Si$_3$GeSn$_2$ (space group #119); DFT (PBEsol) (remark: doubtful: the gap is so narrow that the bands may be inverted); hole mass (harmonic mean over directions) 0.080 m_e
Mo₂SeSTe₂, freestanding sheet; DFT (PBE) (remark: doubtful); hole mass (harmonic mean over directions) 2.290 m_e
SnGeS2Se2 (space group C2); DFT-LDA (remark: doubtful); hole mass (harmonic mean over directions) 0.695 m_e
In$_3$Se$_2$S (space group #8); rev-vdW-DF2; hole mass (harmonic mean over directions) 0.117 m_e